| crystal | space group | case | functional | net magnetization [μB per atom] | experiment |
|---|---|---|---|---|---|
| CsRb3Fe2O4 | No. 38 | - | r2SCAN+rVV10 | 0.80 | - |
| R-phase BiFeO3 | - | biaxial ε∥ = -1%, (10-10) plane | GGA-PBEsol | 0.00 | BiFeO3 (perovskite): saturation moment per atom 0.01 μB (in a saturating field, 5 K, weak ferromagnetism of canted antiferromagnet, epitaxial film, SQUID magnetometry) |